Computed values

formula; space group; functional; result; expt.
Cu2HgGeSe3S; Cm, monoclinic; DFT (r2SCAN); "crystal density 6.22 g/cm3; decomposition energy ΔEd (compound minus competing phases) 11 meV atom⁻¹; energy of cohesion 3.15 eV/atom"; -
Nb4Fe2N; Fd-3m; DFT (r2SCAN); "crystal density 8.28 g/cm3; decomposition energy ΔEd (compound minus competing phases) -4 meV atom⁻¹; energy of cohesion 6.15 eV/atom; N(EF) 0.64 per eV per atom"; -
In3AsP2; Imm2; r2SCAN+rVV10; "crystal density 5.06 g/cm3; decomposition energy ΔEd (compound minus competing phases) 3 meV atom⁻¹; energy of cohesion 3.37 eV/atom"; -
Sr2Ir2Ge; C2/c, monoclinic; DFT (r2SCAN); "crystal density 9.17 g/cm3; decomposition energy ΔEd (compound minus competing phases) -5 meV atom⁻¹; energy of cohesion 4.90 eV/atom; N(EF) 0.21 per eV per atom"; -
Cr4GeS8; F-43m, cubic; DFT (r2SCAN); "crystal density 3.71 g/cm3; decomposition energy ΔEd (compound minus competing phases) 19 meV atom⁻¹; energy of cohesion 4.07 eV/atom"; -
NaZnAl; Pnma, orthorhombic; DFT (r2SCAN); "crystal density 3.20 g/cm3; decomposition energy ΔEd (compound minus competing phases) 17 meV atom⁻¹; energy of cohesion 2.07 eV/atom; N(EF) 0.21 per eV per atom"; -
Ag2CdGeS4; I-4; DFT (r2SCAN); "crystal density 4.76 g/cm3; decomposition energy ΔEd (compound minus competing phases) -9 meV atom⁻¹; energy of cohesion 3.26 eV/atom"; Ag2CdGeS4 (orthorhombic, Pmn2_1, Pmn21): density = 4.8334 g/cm³ (X-ray density)
CaLaMgSbO6; P21, monoclinic; DFT (r2SCAN); "crystal density 5.67 g/cm3; energy of cohesion 5.58 eV/atom"; -
NdBiO2Cl2; P4mm, tetragonal; hybrid DFT (HSE06); "crystal density 6.78 g/cm3; decomposition energy ΔEd (compound minus competing phases) 3 meV atom⁻¹"; -
HfMoN; P-62m, hexagonal; DFT (r2SCAN); "crystal density 12.39 g/cm3; decomposition energy ΔEd (compound minus competing phases) 1026 meV atom⁻¹; energy of cohesion 5.88 eV/atom; N(EF) 0.27 per eV per atom"; -
YHf3Ir2; Fmm2, orthorhombic; DFT (r2SCAN); "crystal density 13.41 g/cm3; decomposition energy ΔEd (compound minus competing phases) 126 meV atom⁻¹; energy of cohesion 6.95 eV/atom; N(EF) 0.74 per eV per atom"; -
NaFeAlH6; P312, trigonal; r2SCAN+rVV10; "crystal density 2.37 g/cm3; decomposition energy ΔEd (compound minus competing phases) -48 meV atom⁻¹; energy of cohesion 2.86 eV/atom"; -